First-principles data

* MoO2(acac)2 adsorbed on Mo(110) precovered with 1.1 acac per nm², 1.75 nm² cell, acac: acetylacetonate: rev-vdW-DF2 (remark: the program warned about an electronic state; the search may have missed a lower arrangement of the layer) shortest bond from adsorbate Mo to surface Mo 2.48 Å, shortest bond from adsorbate C to surface Mo 2.20 Å, shortest bond from adsorbate O to surface Mo 2.09 Å, longest C-C bond length within the adsorbate 1.51 Å, longest C-O bond length within the adsorbate 1.43 Å, longest Mo-O bond length within the adsorbate 2.19 Å